Calculated properties

AgPd2S4 (Fd-3m, no. 227) | DFT-r2SCAN | mean Bader effective charge QB of Ag 0.45 e | mean Bader effective charge QB of Pd 0.58 e | mean Bader effective charge QB of S -0.40 e
Li2HgCl4 (P-42m, no. 111) | r²SCAN+rVV10 | mean Bader effective charge QB of Li 0.90 e | mean Bader effective charge QB of Hg 0.89 e | mean Bader effective charge QB of Cl -0.67 e
LaBiO2S (P21/m, no. 11) | DFT-r2SCAN | mean Bader effective charge QB of La 2.07 e | mean Bader effective charge QB of Bi 1.83 e | mean Bader effective charge QB of O -1.30 e | mean Bader effective charge QB of S -1.31 e
PdAg4Au5 (P4/mmm, no. 123) | DFT-r2SCAN | mean Bader effective charge QB of Pd 0.06 e | mean Bader effective charge QB of Ag 0.22 e | mean Bader effective charge QB of Au -0.19 e